Calculated properties

We ran r2SCAN+U on KVF3 in R-3m and found that its net magnetization is 0.0 μB/atom.

When Mn2GeO5 in C2/c is calculated with DFT-r2SCAN, the calculated lowest direct bandgap is 0.76 eV.